Calculations on Fe₅₁Co₃₄B₁₅ glass with r2SCAN meta-GGA (remark: a learned potential made the glass) yield a density ρ of 7.810 g/cm^3, an average number of nearest neighbors per atom of 12.3, a bond length (mean) of 2.482 Å and a formation energy per atom of 0.0293 eV per atom. Calculations on amorphous Ta55Al18Nb16Hf11 oxide with r2SCAN+rVV10 (remark: a learned potential made the glass) yield a density ρ of 6.588 g/cm^3, a Young's modulus of elasticity of 88.0 GPa, a ⟨CN_cation⟩ of 5.52, a bond length (mean) of 1.961 Å and a formation energy per atom of -3.08 eV per atom. With r2SCAN with HSE06's shift, we obtain for amorphous Sb50Se27S23 (remark: a learned potential made the glass) a refractive index n at λ = 1550 nm of 3.576. With r2SCAN with HSE06's shift, we obtain for Si₀.₆₁Mg₀.₃₉O₁.₂₇₃N₀.₂₂₅ glass (remark: a learned potential made the glass) a computed optical band gap (Tauc) of 5.57 eV and a refractive index n at λ = 633 nm of 1.641. Calculations on amorphous Ge20Sb7S50Te23 with r2SCAN with HSE06's shift (remark: a learned potential made the glass) yield a refractive index n at λ = 1550 nm of 2.610. Calculations on amorphous Zn69In31 oxide with r2SCAN+rVV10 (remark: a learned potential made the glass) yield a density ρ of 6.098 g/cm^3, a Young's modulus of elasticity of 97.6 GPa, a ⟨CN_cation⟩ of 4.56, a bond length (mean) of 2.049 Å and a formation energy per atom of -1.61 eV per atom. Calculations on B₅₀N₅₀ glass (density 2.152 g/cm³) with r2SCAN+rVV10 (remark: a learned potential made the glass) yield a Young's modulus of elasticity of 169 GPa, an average number of nearest neighbors per atom of 3.02, a bond length (mean) of 1.460 Å, a formation energy per atom of -0.982 eV per atom and a scalar pressure of -0.82 GPa. With r2SCAN meta-GGA, we obtain for Hf₀.₆₇Sc₀.₃₃O₁.₀₃₅N₀.₅₃₃ glass (remark: a learned potential made the glass) a static relative permittivity εr of 21.8. Calculations on Co₅₈B₂₁Fe₁₅Ta₆ glass with r2SCAN meta-GGA (remark: a learned potential made the glass) yield a density ρ of 9.007 g/cm^3, an average number of nearest neighbors per atom of 12.0, a bond length (mean) of 2.439 Å and a formation energy per atom of -0.00272 eV per atom. With r2SCAN with HSE06's shift, we obtain for Si₁₂Te₈₈ glass (remark: a learned potential made the glass; this method failed a lab check: Tauc gap, between like materials) a computed optical band gap (Tauc) of 0.717 eV. With r2SCAN meta-GGA, we obtain for 22Ga₂O₃-34.1SiO₂-24.4WO₃-19.5ZnO glass (mol%) (remark: a learned potential made the glass) a static relative permittivity εr of 7.97. Calculations on 68.4SiO₂-25B₂O₃-6.6P₂O₅ glass (mol%) with r2SCAN+rVV10 (remark: a learned potential made the glass) yield a density ρ of 2.137 g/cm^3, a Young's modulus of elasticity of 46.2 GPa, a ⟨CN_cation⟩ of 3.66, a bond length (mean) of 1.531 Å and a formation energy per atom of -2.73 eV per atom. With r2SCAN+rVV10, we obtain for As₅₀Ge₁₁Te₃₉ glass (remark: a learned potential made the glass) a density ρ of 5.213 g/cm^3, a Young's modulus of elasticity of 22.5 GPa, an average number of nearest neighbors per atom of 2.74, a bond length (mean) of 2.582 Å and a formation energy per atom of 0.0987 eV per atom. With r2SCAN+rVV10, we obtain for amorphous B42Si33Y25 oxide (remark: a learned potential made the glass) a density ρ of 3.102 g/cm^3, a Young's modulus of elasticity of 69.5 GPa, a ⟨CN_cation⟩ of 4.26, a bond length (mean) of 1.819 Å and a formation energy per atom of -3.03 eV per atom. Calculations on 66.7SiO₂-16.7B₂O₃-16.7P₂O₅ glass (mol%) with r2SCAN meta-GGA (remark: a learned potential made the glass) yield a static relative permittivity εr of 3.99. With r2SCAN with HSE06's shift, we obtain for amorphous As50Sn10Sb7Te33 (remark: a learned potential made the glass; this method failed a lab check: Tauc gap, between like materials) a computed optical band gap (Tauc) of 0.303 eV.